First-principles data

When Ge5Si3 (R3m, No. 160) is calculated with HSEsol, the volume is 21.3 Å³ per atom.

When Al2PAs (R-3m, No. 166) (biaxially strained by +1.6% in the (0001) plane) is calculated with GFN1-xTB (tight binding), the volume is 17.1 Å³ per atom.

When Sn2Si2Ge (Cm, No. 8) is calculated with HSE06 hybrid DFT, the volume is 25.9 Å³ per atom.

When Rb2CsIrCl6 (rubidium cesium iridium chloride) (I4/m, No. 87) is calculated with r2SCAN meta-GGA, the volume is 32.6 Å³ per atom.

When Rh4As4SeS3 (Cm) is calculated with r2SCAN meta-GGA, the volume is 17.2 Å³ per atom.

When Ta2WVC4 (tantalum tungsten vanadium carbide) (Cmmm, No. 65) is calculated with DFT (PBEsol), the volume is 10.3 Å³ per atom.

When Al3B2P3As2 (R3m, No. 160) is calculated with r2SCAN meta-GGA, the volume is 17.8 Å³ per atom.

We ran DFT (PBEsol) on In6Sb3Te2Se (C2/m) and found that its volume is 27.4 Å³ per atom.